DFT results

| Formula | Theory | Binding of CO [kJ/mol] | Binding of N2 [kJ/mol] | Binding of CO2 [kJ/mol] | Largest sphere that passes [Å] |
|---|---|---|---|---|---|
| Cu on framework Al in siliceous CHA zeolite with 3 Ge | PBE-D4 | 141 | 63.1 | 41.1 | 3.0 |